Calculated properties

formula & system & theory & remark & quadrupole coupling C_Q of ¹⁷O [MHz] & field-gradient asymmetry η \\
\hline
glassy InGaZnO₄ & O atom (bonded to 2 In and 2 Ga; 3.37 Å from the defect) at an O vacancy (charge +2; the missing O was bonded to 2 In, 1 Ga and 1 Zn; nearest metals In at 2.3 Å, Zn at 2.4 Å, In at 2.5 Å, Ga at 2.8 Å and Zn at 3.3 Å) & r2SCAN meta-GGA & such values missed their lab check; a learned potential made the glass & -2.32 & 0.65 \\